First-principles data

At the DD-r2SCANH with spin-orbit coupling level, LuYO₄ (space group Cm) shows a calculated VBM–CBM gap of 7.0 eV. At the r2SCAN level, MnScGe₂(001) (space group Pbam) shows a specific surface energy of 1.1 J m-2.